hybrid DFT (HSE06) run on AgAlS2 (#33) finished: calculated band gap = 3.27 eV [lab value: AgAlS2 (chalcopyrite, I-42d): band gap = 3.13 eV]
TM run on rutile WO2 (P42/mnm), +1% biaxial strain in the (100) plane finished: calculated band gap = 0.00 eV